At the PBE0-D3(BJ)/SMD//B3LYP-D4 with 12 explicit outer waters level, the aqueous equilibrium C6H11N3O2²⁺ ⇌ C6H10N3O2⁺ + H⁺ (ligand, in any protonation state: L-histidinate) (remark: the method's mean absolute error on like measurements is 1.6 log units) shows a dissociation constant (pKa, 25 °C) of 0.6.
According to PBE0-D3(BJ)/SMD//B3LYP-D4 with 12 explicit outer waters, the acid dissociation [Pt(OH)3(H2O)]⁻ ⇌ [Pt(OH)4]²⁻ + H⁺ in aqueous solution (remark: the same calculation in ωB97M-V/SMD missed its lab check; the method's mean absolute error on like measurements is 2.2 log units) has a dissociation constant (pKa, 25 °C) of 8.7.